When Zr(C2O4)(OH)2(110) surface (C2/c) (O-terminated, with CH beneath, from the bulk band edges) is calculated with DFT-r2SCAN, the electron affinity is 2.5 eV.
We ran r2SCAN+rVV10 on AgInTeS(010) surface (Cc) (Ag-terminated, with InTeS beneath, from the bulk band edges) and found that its electron affinity is 4.8 eV.
We ran DFT-r2SCAN on the (20-1) surface of SrSn(PO4)2 (C2/c) (ending in half a plane of Sr over O, from the bulk band edges) and found that its electron affinity is 2.6 eV.
We ran DFT-HSE06 on CdZn4O5(1110) surface (I-4m2) (CdZn4O5-terminated, with CdZn4O5 beneath, from the bulk band edges) and found that its electron affinity is 4.8 eV.